{"formula": "an SnS-type monolayer of SiGeS2 (Si and S above, Ge and S below)", "case": "uniform polarization reversal at fixed lattice, s is the path length over all atoms", "xc": "r2SCAN+rVV10", "remark": "not checked against measurements; the gap closes away from the polar form, so it's sensitive to the k-mesh", "energy relative to the start at s = 0.28 Å [meV per 4-atom cell]": 186.6, "energy relative to the start at s = 0.5 Å [meV per 4-atom cell]": 558.1, "energy relative to the start at s = 0.73 Å [meV per 4-atom cell]": 733.3, "energy relative to the start at s = 1.02 Å [meV per 4-atom cell]": 440.7, "energy relative to the start at s = 1.26 Å [meV per 4-atom cell]": 521.7, "energy relative to the start at s = 1.53 Å [meV per 4-atom cell]": 776.7}